[r²SCAN] Mg at the fcc Cu Σ13 (431)[-111] symmetric tilt boundary, Cu substitutional site, 3.1 Å off the boundary plane, 1 solute/0.98 nm² (remark: this method missed its lab check): E_seg relative to a substitutional site in bulk Cu (negative if bound) = -0.28 eV